First-principles data

LaPt₄Si (Cmmm)
functional: DFT (r2SCAN)
remark: doubtful: it includes the strain energy of another functional's geometry
formation energy: -0.99 eV/atom

Zn₂InSb₂ (Fmm2)
functional: WC
remark: doubtful: it includes the strain energy of another functional's geometry
energy relative to the P-3m1 structure: 41.82 meV/atom

CsCuSe (Cmcm)
functional: PBEsol0
calculated band gap: 3.31 eV

Nb₃Ru₅Ni₄ (Pmmm)
functional: DFT (r2SCAN)
volume: 13.4 Å³/atom

AlB₂N₂P (P3m1)
functional: MACE-MPA-0 (machine-learned potential)
volume: 9.7 Å³/atom

Rb2NiF5 (P4/mmm), spins ferromagnetic
functional: hybrid DFT (HSE06)
net magnetic moment: 0.12 μB/atom

trigonal Se (P3121), +4.5% uniaxial strain along [11-20], other dimensions held
functional: vdW-DF2
energy relative to the unstrained cell: 1.936 meV/atom
uniaxial stress, positive in tension: 0.747 GPa

MnCu₄S₅ (I-4)
functional: hybrid DFT (HSE06)
density of states within about 0.2 eV of the Fermi level: 0.315 states/eV per atom
spin polarisation near the Fermi level: 84.46 %
largest spin moment on one atom: 4.006 μB